MgNi2Si2(11-20) surface (P-3m1) by r²SCAN (remark: on (11−20), next to Mg and Ni) → energy of H2's fragments side by side in r2SCAN -0.36 eV
ZrCl2(100) surface (P-1) by r²SCAN (remark: on (100), next to Zr) → energy of H2's fragments side by side in r2SCAN -0.17 eV